Simulation summary

CdHgZn3S5 (R3m), (11-20) surface, 5.9 Å film by PBE (remark: doubtful: it includes the strain energy of another functional's geometry) → specific surface energy 0.30 J/m2
orthorhombic Ga2Al3 (Immm), (010) face, 6.2 Å film by PBEsol → specific surface energy 0.80 J/m2
B4 magnesium oxide, (10-10) face, 14.3 Å film by LDA (remark: doubtful: it includes the strain energy of another functional's geometry) → specific surface energy 1.49 J/m2 [observed: MgO (Fm-3m): mean surface energy = 1 J/m² (298 K, in vacuum or inert gas)]
rock-salt gallium nitride, (001) face, 10.6 Å film by PBE (remark: doubtful: it includes the strain energy of another functional's geometry) → specific surface energy 0.82 J/m2
orthorhombic Ga2NAs (Pmn21), (100) face, 3.6 Å film by PET-OMat-S (machine-learned potential) → specific surface energy 0.36 J/m2
hexagonal potassium phosphide (K3P) (P63/mmc), (0001) face, 5.1 Å film by PBE+D3 (remark: doubtful: it includes the strain energy of another functional's geometry) → specific surface energy 0.31 J/m2
cubic zinc telluride (ZnTe) (F-43m), (110) face, 10.9 Å film by MACE-MPA-0 (machine-learned potential) → specific surface energy 0.20 J/m2 [observed: surface energy = 0.56 J/m² ((110) face, fracture energy, fracture experiments)]
monoclinic manganese molybdate (MnMoO4) (P2/c), (001) face, 4.7 Å film by LDA (remark: not the ground state) → specific surface energy 1.32 J/m2
hexagonal tantalum arsenide (TaAs) (P-6m2), (11-20) face, 10.1 Å film by PBE (remark: doubtful: it includes the strain energy of another functional's geometry) → specific surface energy 2.00 J/m2
trigonal CoAgSb2 (P-3m1), (10-10) face, 13.9 Å film by LDA → specific surface energy 0.94 J/m2
monoclinic NbVO5 (Cm), (010) face, 7.4 Å film by LDA (remark: doubtful: it includes the strain energy of another functional's geometry) → specific surface energy 0.67 J/m2
tetragonal Cd5Se4Te (I-4m2), (100) face, 4.5 Å film by MACE-MPA-0 (machine-learned potential) → specific surface energy 0.19 J/m2
cubic cobalt (Co) (Fm-3m), (001) face, 12.1 Å film by revPBE (remark: doubtful: it includes the strain energy of another functional's geometry) → specific surface energy 2.58 J/m2 [observed: Co (Fm-3m): mean surface energy = 2.282 J/m² (high temperature, near melting point)]
monoclinic AlCu (P21/m), (010) face, 6.8 Å film by PBEsol → specific surface energy 1.53 J/m2
hexagonal magnesium stannide (Mg2Sn) (P-62m), (10-10) face, 19.4 Å film by PET-MAD-S 1.6 (machine-learned potential) → specific surface energy 0.55 J/m2
PbRuO4 (P-421m), (100) surface, 7.1 Å film by LDA (remark: doubtful: it includes the strain energy of another functional's geometry) → specific surface energy 0.74 J/m2
cubic potassium borohydride (F-43m), (110) face, 9.4 Å film by r2SCAN (remark: doubtful: it includes the strain energy of another functional's geometry) → specific surface energy 0.25 J/m2
monoclinic MnRhP4 (P2/m), (110) face, 4.8 Å film by CHGNet 0.3.0 (machine-learned potential) → specific surface energy 0.27 J/m2
B2 RuTi, (110) face, 10.8 Å film by PBE (remark: doubtful: it includes the strain energy of another functional's geometry) → specific surface energy 2.57 J/m2
monoclinic PdNiSi2 (P21), (100) face, 13.4 Å film by PBEsol → specific surface energy 1.08 J/m2
tetragonal ZrMnAuIn (P4mm), (110) face, 7.4 Å film by PBE → specific surface energy 0.97 J/m2
trigonal TiNb2CN2 (P-3m1), (10-10) face, 10.7 Å film by LDA (remark: doubtful: it includes the strain energy of another functional's geometry) → specific surface energy 2.88 J/m2
alpha-lithium aluminate, (11-20) face, 8.5 Å film by PBEsol (remark: doubtful: it includes the strain energy of another functional's geometry) → specific surface energy 2.16 J/m2
monoclinic NiFe (C2), (100) face, 4.0 Å film by PET-OMat-S (machine-learned potential) → specific surface energy 2.01 J/m2